DFT results

Si dangling bond (backed by three O) with added OH near the interface of SiO2 on Si(001), 3.1 Å into the amorphous SiO2 from interface 1 by r2SCAN meta-GGA (remark: one site in one model; the site was built around H, so may be tight; a lower structure may be missing; not checked against measurements) -> passivation reaction energy (negative if exothermic) exchanging atoms with O2 molecules and H2 molecules (Fermi level at mid-gap of Si) -5.72 eV, passivation energy with H2O, releasing 1/2 H2 (negative if exothermic, Fermi level at Si midgap) -3.24 eV